Computed values

Q: What does PBEsol+D3(BJ) give for tetragonal K2AlTlTe4 in I-42m, no. 121?
A: The Γ-point frequency of the computational cell's topmost phonon branch is 294.2 cm⁻¹ and the ΔE_mix vs. I4/mcm KTlTe2 and I4/mcm KAlTe2 is 8.716 meV atom⁻¹.

Task: estimate the DFT (PBEsol) result for HfCl4 in I41/amd.
Answer: Γ-point frequency of the computational cell's topmost phonon branch 354.0 cm⁻¹

Task: estimate the hybrid DFT (HSE06) result for orthorhombic Rb3KCu4O4 in Imm2, no. 44.
Answer: Γ-point frequency of the computational cell's topmost phonon branch 620.0 cm⁻¹ and ΔE_mix vs. Cmcm KCuO and Cmcm RbCuO 3.678 meV atom⁻¹

Task: estimate the SevenNet-0 (machine-learned potential) result for NiAs-type nickel(II) telluride in P63/mmc, no. 194.
Answer: Γ-point frequency of the computational cell's topmost phonon branch 167.4 cm⁻¹

Q: What does DFT (LDA) give for cubic NiPd3Si8 in Pm-3m, no. 221?
A: The Γ-point frequency of the computational cell's topmost phonon branch is 382.6 cm⁻¹.

Task: estimate the DFT (PBEsol) result for orthorhombic Cu2SiS2Te in Imm2, no. 44.
Answer: Γ-point frequency of the computational cell's topmost phonon branch 515.0 cm⁻¹

Task: estimate the PET-OMat-S+D3(BJ) (machine-learned potential) result for Ag2MnZrSe4 in Fmm2.
Answer: Γ-point frequency of the computational cell's topmost phonon branch 262.9 cm⁻¹

Q: What does SevenNet-l3i5 (machine-learned potential) give for orthorhombic ZrTaMn2 in Cmmm, no. 65?
A: The Γ-point frequency of the computational cell's topmost phonon branch is 207.7 cm⁻¹.

Task: estimate the DFT (PBEsol) result for tetragonal CuAlI4 in I-4, no. 82.
Answer: Γ-point frequency of the computational cell's topmost phonon branch 338.4 cm⁻¹

Q: What does HSE06+D3(BJ) give for orthorhombic ZrClBr2 in Ama2, no. 40?
A: The Γ-point frequency of the computational cell's topmost phonon branch is 315.4 cm⁻¹.

Task: estimate the PET-OMat-S (machine-learned potential) result for AlIn3PAs3 in Cm.
Answer: Γ-point frequency of the computational cell's topmost phonon branch 243.0 cm⁻¹ and ΔE_mix vs. C2/m In4PAs3 and C2/m Al4PAs3 11.92 meV atom⁻¹

Task: estimate the DFT (r2SCAN) result for monoclinic MnHgCl2 in C2/m, no. 12 ((010)-plane biaxial strain: +2.4%, cell clamped out of plane).
Answer: Γ-point frequency of the computational cell's topmost phonon branch 258.3 cm⁻¹ and highest spin moment of any atom 4.565 Bohr magnetons

Task: estimate the DFT (PBEsol) result for tetragonal LaAgTe2 in P-421m, no. 113 (keeping the TbAgTe2 lattice).
Answer: Γ-point frequency of the computational cell's topmost phonon branch 187.1 cm⁻¹

Task: estimate the hybrid DFT (HSE06) result for triclinic Ba2Sr2Ti2Te7Se in P1, no. 1.
Answer: Γ-point frequency of the computational cell's topmost phonon branch 342.1 cm⁻¹

Q: What does PET-MAD-S 1.6 (machine-learned potential) give for orthorhombic SnSi3 in Pmm2, no. 25?
A: The Γ-point frequency of the computational cell's topmost phonon branch is 488.8 cm⁻¹.

Q: What does DFT (r2SCAN) give for triclinic AgAlSnTe3S in P1, no. 1?
A: The Γ-point frequency of the computational cell's topmost phonon branch is 407.5 cm⁻¹ and the ΔE_mix vs. I-4 AgAlSnTe4 and I-4 AgAlSnS4 is 15.85 meV atom⁻¹.

Q: What does DFT (LDA) give for tetragonal In2PBi in I-42d, no. 122?
A: The Γ-point frequency of the computational cell's topmost phonon branch is 310.5 cm⁻¹.

Q: What does PET-OMat-S (machine-learned potential) give for monoclinic Cs2KH6N3 in Cm, no. 8?
A: The Γ-point frequency of the computational cell's topmost phonon branch is 3365 cm⁻¹.

Q: What does PET-OMat-S+D3(BJ) (machine-learned potential) give for monoclinic BaAg2SiSeS3 in Cm, no. 8?
A: The Γ-point frequency of the computational cell's topmost phonon branch is 510.5 cm⁻¹ and the ΔE_mix vs. I-42m BaAg2SiSe4 and I-42m BaAg2SiS4 is 3.767 meV atom⁻¹.

Task: estimate the rVV10 result for triclinic Au2S2IBr in P1, no. 1.
Answer: Γ-point frequency of the computational cell's topmost phonon branch 376.5 cm⁻¹ and ΔE_mix vs. P-1 AuSBr and P-1 AuSI -2.680 meV atom⁻¹

Task: estimate the MACE-MPA-0 (machine-learned potential) result for hexagonal FeCo5 in P-62m, no. 189.
Answer: Γ-point frequency of the computational cell's topmost phonon branch 229.7 cm⁻¹ and mixing enthalpy (reference states: Co and Fe, both in space group P63/mmc) -5.610 meV atom⁻¹

Q: What does MACE-MPA-0 (machine-learned potential) give for gamma-germanium monotelluride in Pnma, no. 62 (remark: doubtful)?
A: The Γ-point frequency of the computational cell's topmost phonon branch is 179.5 cm⁻¹.

Task: estimate the hybrid DFT (HSE06) result for CsTlAg2Br3Cl in P1.
Answer: Γ-point frequency of the computational cell's topmost phonon branch 269.0 cm⁻¹

Q: What does r2SCAN+D3(BJ)-ATM give for hexagonal NaO (sodium peroxide) in P-6m2, no. 187?
A: The Γ-point frequency of the computational cell's topmost phonon branch is 778.9 cm⁻¹.

Q: What does DFT (r2SCAN) give for monoclinic SnGeSi in Cm, no. 8?
A: The Γ-point frequency of the computational cell's topmost phonon branch is 426.2 cm⁻¹ and the ΔE_mix vs. Imma Ge2Si and Imma Sn2Si is 7.900 meV atom⁻¹.

Q: What does DFT (LDA) give for Hg2SnGeAs4 in I-4?
A: The Γ-point frequency of the computational cell's topmost phonon branch is 251.2 cm⁻¹.

Task: estimate the r2SCAN+D3(BJ) result for cubic KAgNaIrH6 in F-43m, no. 216.
Answer: Γ-point frequency of the computational cell's topmost phonon branch 2210 cm⁻¹

Task: estimate the PET-OMat-S (machine-learned potential) result for monoclinic Ga2InNAs2 in Cm, no. 8.
Answer: Γ-point frequency of the computational cell's topmost phonon branch 526.8 cm⁻¹

Task: estimate the EAM (force field) result for Cu3Au-type Pt3Mg.
Answer: Γ-point frequency of the computational cell's topmost phonon branch 386.4 cm⁻¹

Task: estimate the hybrid DFT (HSE06) result for orthorhombic Be2SeS in Cmmm, no. 65.
Answer: Γ-point frequency of the computational cell's topmost phonon branch 606.0 cm⁻¹, ΔE_mix vs. P42/mnm BeS and P42/mnm BeSe 7.645 meV atom⁻¹ and mh* (harmonic average over directions) 0.579 m0

Task: estimate the DFT (r2SCAN) result for La2O3 in C2/m.
Answer: Γ-point frequency of the computational cell's topmost phonon branch 532.3 cm⁻¹

Task: estimate the DFT (r2SCAN) result for orthorhombic CdMg2Te3 in Imm2, no. 44.
Answer: Γ-point frequency of the computational cell's topmost phonon branch 262.4 cm⁻¹